First-principles data

compound & space group & case & theory & remark & result \\
\hline
two-atom system of uncharged Y and Lu in free space & - & spin-polarized (unrestricted), lowest state found & scalar-relativistic r²SCAN & - & expectation value of the S² operator with the atoms 1.4 Å apart 6.01; expectation value of the S² operator with the atoms 1.5 Å apart 6.01; expectation value of the S² operator with the atoms 1.6 Å apart 6.02; expectation value of the S² operator with the atoms 1.8 Å apart 6.01; expectation value of the S² operator with the atoms 2 Å apart 0.00; expectation value of the S² operator with the atoms 2.2 Å apart 6.09 \\
formation of cyclo[CCCCCH(O)CH]* and H* from cyclo[CCCCHCH(O)CH]* on the Mo(110) facet & - & - & r²SCAN+rVV10//rev-vdW-DF2 & not checked against measurements & ΔE$_r$ (each adsorbed species calculated separately) -0.27 eV \\
B-for-Si substitution at an undercoordinated Si site (three Si–N back bonds, one dangling bond) near the interface in SiO$_2$-capped Si$_3$N$_4$ & - & depth in a-Si$_3$N$_4$ = 2.0 Å, relative to interface 1 & HSE06 & one site in one model; shallow levels aren't counted & lowest-formation-energy charge state across the whole amorphous Si$_3$N$_4$ band gap 0.00 e \\
monoclinic HfO2 & P21/c & Fe on Hf's site, net spin 6 μB at charge +2 and 5 μB at charge +1 & DD-r²SCAN & the same atoms are lower as another defect; the spin is unsure; the host also self-traps holes; from an extrapolated curve; such barriers missed their lab check, and real ones can be far lower & hole capture barrier E$_b$ (classical, CCD, initial charge state q = +1) 0.04 eV; activation barrier for capture of a hole at charge +1, Marcus model 0.04 eV \\
a free-standing (110) film of 8 cation layers cut from polar orthorhombic (Pca21) Hf0.5Zr0.5O2 & - & polar axis c, Hf and Zr in alternate planes, with 2 × (O replaced by 2 F) on each face per 37 Å² cell & PBEsol on r²SCAN+rVV10 geometries & not checked against measurements & γ$_{surf}$ (mean of both faces, relative to the crystal and free HF and H2O at 0 K) -0.4 J m-2; relative energy ΔE with the bulk m-phase (P21/c) and isolated HF and H$_2$O at 0 K as reference states -70.3 meV per cation; total energy of the corresponding bulk phase relative to the bulk m-phase (P21/c) 55.8 meV per cation; reaction energy relative to the bare film per O replaced by 2 F, consuming HF and releasing H$_2$O (negative if favorable) -2.332 eV; unsigned vacuum potential jump ΔV$_{vac}$ between opposite faces 0.01 eV \\
polar orthorhombic (Pca21) Hf0.5Zr0.5O2 with Ga on 6.25% of the cation sites and Ta on 6.25% of the cation sites & - & stress-free, one quasi-random Hf14Zr14Ga2Ta2O64 cell, uniform polarization reversal through the tetragonal structure & r²SCAN+rVV10 & - & V$_{TS}$ per cation 33.50 Å^3; theoretical E$_g$ (at the transition state) 4.2 eV \\
pristine Ru(0001) slab & - & band of the bend of CH bonded to two C and Ru (the 6th highest in wavenumber of 7 such; 2 modes per cell) at the reacting site after the step aniline → NHPh* + H* (aniline dissociates at a bond to H), 1.0 nm² supercell & r²SCAN+rVV10 & not checked against measurements; the product may have lower forms & infrared intensity per cell for polarization perpendicular to the surface 0.3 km/mol \\
CaF2-type cobalt disilicide & - & r2SCAN-relaxed structure & HSE06 & - & ρ₀λ product (constant mean free path approximation) 9.28 ×10⁻¹⁶ Ω m² \\
diamond-cubic Ge & Fd-3m & Zr on Ge's site & DD-RSH-CAM & - & shortest Zr–Ge separation, defect charge 0 2.56 Å; distance of the Zr atom from the lattice site, charge 0 1.15 Å; shortest Zr–Ge separation, defect charge -1 2.65 Å; distance of the Zr atom from the lattice site, charge -1 2.25 Å \\
a-In-Zn-O (cation ratio In:Zn = 1:1) & - & Zn atom (bonded to 4 O; 2.60 Å from the defect) at interstitial H (charge +1; as a hydroxyl; nearest metals In at 2.6 Å, Zn at 2.6 Å, In at 2.7 Å, In at 2.9 Å and In at 3.0 Å) & r2SCAN & not checked against measurements; a learned potential made the glass; includes a lasting rearrangement of the glass; without the cell's charged background, about 0.2 eV higher per unit of positive charge; with the core hole its sign may differ & Zn 1s XPS binding energy shift (initial-state approximation) referenced to the mean of all Zn sites in the defect-free film -0.26 eV; defect-induced initial-state shift in the Zn 1s binding energy of the same atom 0.26 eV \\
ligand exchange [MoOCl(OH)$_3$(H$_2$O)]⁻ + H⁺ + Cl⁻ → [MoOCl$_2$(OH)$_2$(H$_2$O)]⁻ + H$_2$O in water & - & - & r²SCAN-D4/SMD//B3LYP-D4 with 12 explicit outer waters & not checked against measurements, and ωB97M-V/SMD's mean absolute error on binding constants is 1.8 log units & log10 equilibrium constant (25 °C) -2.6 \\
hydroxylated m-ZrO$_2$(-111) surface (4.5 bridging OH/nm²) & - & reaction [C4H10O3P]H* + HfCl4 → [C4H10O3P]HfCl3* + HCl at a full inhibitor layer of butylphosphonic acid (bound by BuPO3H2 + OH* → PC4H10O3* + H2O; 4.5 per nm²), less one molecule per cell,, in-plane cell area 1.33 nm², pressure of the gas 10 Pa & transition-state theory on ωB97M-V//r²SCAN+rVV10 & not checked against measurements; a chelated product may be lower; an unconfirmed saddle; the reference layer relaxed to a lower form; with estimated vibrations & log10 of the net turnover frequency in s⁻¹ at 150 °C, neglecting competing reactions -1.8; log10 of the net turnover frequency in s⁻¹ at 250 °C, neglecting competing reactions -1.6; log10 of the net turnover frequency in s⁻¹ at 350 °C, neglecting competing reactions -1.4 \\
gaseous ZrOBr⁺ & - & singlet, cation of: bromooxozirconium & ωB97X-D3(BJ) & - & harmonic wavenumber of normal mode 1 of 3 in order of increasing frequency 182 cm^-1; harmonic wavenumber of normal mode 2 of 3 in order of increasing frequency 348 cm^-1; harmonic wavenumber of normal mode 3 of 3 in order of increasing frequency 1076 cm^-1 \\
W & Im-3m & free-standing 0.46 nm thick (111) film, 5 atomic layers, 300 K, current along [10-1] & RPBE on rescaled r²SCAN geometries & not checked against measurements; very sensitive to the Fermi level & ballistic conductance per unit width for a Fermi level shift of -0.2 eV 4.29 G₀/nm; ballistic conductance per unit width for a Fermi level shift of -0.1 eV 4.06 G₀/nm; ballistic conductance per unit width for a Fermi level shift of +0.1 eV 1.44 G₀/nm; ballistic conductance per unit width for a Fermi level shift of +0.2 eV 2.42 G₀/nm \\
amorphous multicomponent oxide with In, Ga and Zn cations in a mole ratio of 2:3:1 & - & O atom (bonded to 3 Ga; 3.54 Å from the defect) at an O vacancy (charge +2; the missing O was bonded to 1 In, 1 Ga and 1 Zn; nearest metals In at 2.8 Å, Zn at 2.9 Å, Ga at 3.1 Å, In at 3.3 Å and Ga at 3.5 Å) & HSE06 on r²SCAN geometries & such values missed their lab check; a learned potential made the glass; includes a lasting rearrangement of the glass & ¹⁷O NMR quadrupolar coupling parameter C_Q 5.84 MHz \\
tetragonal (P42/nmc) ZrO2 with Te on 12.5% of the cation sites & - & stress-free, one quasi-random Zr28Te4O64 cell & r2SCAN & not checked against measurements; the tetragonal cell has distorted in this method & shortest pseudocubic lattice parameter 5.147 Å; middle pseudocubic lattice parameter 5.157 Å; largest pseudocubic lattice parameter 5.296 Å \\
beta-trisilicon tetranitride & P6$_3$/m & point defect C$_{\mathrm{N}}$, charge 0, spin 1/2, on the N site with 3 Si at a mean 1.73 Å, about C3h symmetry, nucleus: Si with 4 N at 1.73 Å, 4.32 Å from the atom with the most spin, mean of 6 alike & HSE06 & - & integrated spin magnetization in the atom's Voronoi volume 0.001 electrons \\
the reaction CH3CNCH2* → CH2CNCH2* + H* on Al/Rh-terminated RhAl(110) & - & - & harmonic transition-state theory on r²SCAN+rVV10//rev-vdW-DF2 & the same calculation in rev-vdW-DF2 missed its lab check on barriers & log10 of the rate constant of the forward reaction in s⁻¹ at 200 °C 8.9; log10 of the rate constant of the forward reaction in s⁻¹ at 300 °C 9.6; log10 of the rate constant of the forward reaction in s⁻¹ at 400 °C 10.1; log10 k$_b$ (s⁻¹ per site, unit coverages) at 300 °C 6.1 \\
amorphous In-Ga-Zn oxide (In:Ga:Zn = 1:2:1) & - & O atom (bonded to 2 In and 1 Ga at 1.79 to 2.20 Å), defect-free, quenched sample 1 & r²SCAN with semicore states & such values missed their lab check; a learned potential made the glass & ¹⁷O NMR quadrupolar coupling parameter C_Q 5.58 MHz \\
gaseous SiF3(OiPr) & - & name: trifluoro(isopropoxy)silane & ωB97M-V//ωB97X-D3(BJ) & - & positive-ion energy change on relaxing from the neutral's geometry -0.93 eV \\
clean Ru(0001) compared with amorphous SiO$_2$ with an OH density of 4.1 nm⁻² & - & initial uptake of bis(ethylcyclopentadienyl)ruthenium after the inhibitor 1,3-dimethylimidazol-2-ylidene (100 Pa; a full layer wherever it stays), precursor supplied at 10 Pa & transition-state theory on r²SCAN+rVV10 (no better than guessing on published processes) & this method missed its lab check on sticking probabilities; first steps on ideal surfaces, not a film's selectivity; one patch of a glass that a learned potential made; the limits are for a further step that takes 1 s or no time; the slab has a lower form; this approach missed its lab check on selectivity; uptake on Ru(0001) is rough; uptake on SiO2 is rough & log10 uptake-rate ratio, Ru(0001) over SiO$_2$, at 150 °C (lower bound) -8.3; upper bound for the uptake rate on Ru(0001) relative to that on SiO$_2$, as log10, at 150 °C -5.9 \\
gas-phase silyl group transfer between SiH$_2$Cl$_2$ and Si$_2$Cl$_6$ producing SiH$_2$ClSiCl$_3$ and SiCl$_4$ & - & - & r²SCAN-D4//ωB97X-D3(BJ) & not checked against measurements & molar reaction enthalpy Δ$_r$H at T = 298 K 6.5 kJ/mol \\
bare Rh(111) & - & Si atom (in SiH; bonded to H, and to 3 Rh of the surface) of reacted SiH4 (split into SiH (on Rh) and 3 × H (on Rh)), coverage 1.01 per nm² & PBEsol ΔSCF on r²SCAN+rVV10 geometries & its lab check passed, but had no case like this; other products may be lower & Si 2p3/2 BE (vs. E$_F$, one-point calibration to experiment) 99.27 eV \\
α-cristobalite SiO$_2$(101) slab terminated by 4.9 single Si–OH groups per nm² of surface & - & etch step (*O)2SiF2 + NH3(g) → (*O)SiF2(NH2) + *OH (NH3 breaking the Si-O back bond; once the site has reacted with 1 HF), 1.63 nm² supercell & r²SCAN+rVV10 & charges from the smooth valence density & Bader charge of the reacting Si atom at the transition state 3.24 e; Bader charge of the reacting O atom at the transition state -1.53 e; Bader charge of the reacting N atom at the transition state -1.60 e; Bader charge of the reacting H atom at the transition state 0.62 e \\
the aqueous cleavage of the In-O bond of In(OH)2(H2O)-OSn(OH)3 (a cluster model of an oxide of In, Ga, Zn or Sn, such as IGZO or ITO) by HCl & - & 3 further explicit waters, etchant at 1 mol/L, its parts already together, a path on which the metal first binds the new group & PBE0-D3(BJ)/SMD//B3LYP-D4 & this method missed its lab check; the change with temperature is unreliable; the metal has fewer neighbors than in many solids, so may react far more easily than its film; the metal may hold too few waters; ωB97M-V's barriers on metals are below measured ones; forms with a further bridge, which can be much lower, were left out & log10(k$_{Eyring}$/s⁻¹) per bond at 80 °C with 1 mol/L pre-associated etchant 6.7 \\
amorphous multicomponent oxide with In, Ga and Zn cations in a mole ratio of 1:1:4 & - & O atom (bonded to 4 Zn; to 1 Ga and 3 Zn without the defect; 2.60 Å from the defect) at an O vacancy (charge +2; the missing O was bonded to 1 Ga and 3 Zn; nearest metals Zn at 2.2 Å, Zn at 2.4 Å, Ga at 2.4 Å, Zn at 2.6 Å and Ga at 3.1 Å) & r2SCAN & such values missed their lab check; a learned potential made the glass; the sign means little, as η is near 1 & ¹⁷O NMR quadrupolar coupling parameter C_Q -1.90 MHz; EFG tensor asymmetry 0.95 \\
H adatom on Si-precovered tetragonal MoSi$_2$(112) (Si termination plus 7.3 Si adatoms/nm²) & - & 1.24 nm² surface supercell & rev-vdW-DF2 & the surface itself rearranges; the layer rearranges into a lower form than its reference; the search may have missed a lower arrangement of the layer & net adsorbate charge (Bader partitioning of the electron density) -0.63 e; adsorption-induced work function change -0.07 eV; highest harmonic wavenumber of the adsorbate 2028 cm^-1 \\
CaAu & Cmcm & lattice constants a < c < b & RPBE + Boltzmann transport with electron-phonon scattering & the same calculation in r2SCAN missed its lab check on Hall coefficients for a constant mean free path & ordinary Hall coefficient for B ∥ a and ω$_{cτ}$ ≪ 1 at 295 K (R$_H$ < 0 for electrons) -1.08 ×10⁻¹⁰ m³/C; 295 K ordinary Hall coeff. (low field, B along b, − for electrons, + for holes) 0.130 ×10⁻¹⁰ m³/C; R$_H$ (ordinary, B → 0, B ∥ c, T = 295 K, negative if electron-like) -0.056 ×10⁻¹⁰ m³/C; low-field ordinary Hall constant at 295 K, averaged over field directions (positive if hole-like) -0.334 ×10⁻¹⁰ m³/C; μ$_{Hall}$ (295 K, e-ph scattering only, from direction-averaged quantities) 2.2 cm²/Vs \\
two-atom system of uncharged B and Tc in free space & - & spin-polarized (unrestricted), lowest state found & scalar-relativistic r²SCAN & - & expectation value of the S² operator with the atoms 0.9 Å apart 2.01; expectation value of the S² operator with the atoms 1 Å apart 2.01; expectation value of the S² operator with the atoms 1.1 Å apart 2.08; expectation value of the S² operator with the atoms 1.2 Å apart 2.08; expectation value of the S² operator with the atoms 1.3 Å apart 2.12; expectation value of the S² operator with the atoms 1.4 Å apart 2.21 \\
NaTl & Fd-3m & r2SCAN structure & HSE06 + Boltzmann transport with a constant mean free path & the same calculation in r2SCAN missed its lab check; the lattice has imaginary phonons at 295 K in one or more functionals & effective carrier density derived from the magnitude of the averaged Hall coefficient at 295 K 0.796 ×10²² cm⁻³; ratio of Hall mobility to mean free path (in nm) at 295 K 3.08 cm²/Vs \\
two-atom system of uncharged Ge and W in free space & - & collision: head-on, energy: CM frame, electronic state: lowest found & scalar-relativistic Hartree-Fock & not checked against measurements; lacks spin-orbit coupling, which matters here & closest-approach distance at 1 eV 2.079 Å; closest-approach distance at 3 eV 1.920 Å; closest-approach distance at 10 eV 1.672 Å; closest-approach distance at 30 eV 1.420 Å; closest-approach distance at 100 eV 1.138 Å \\
interstitial O in a stack of monoclinic HfO2(010) between W(110) electrodes with 5.6 more O per nm² & - & interface 2, 1.3 Å from the electrode's surface plane, 9.4×10¹³ /cm² & LAK & one site in one model; not checked against measurements & E$_f$ at the electrode's E$_F$ (O$_2$ molecule reference) -3.84 eV \\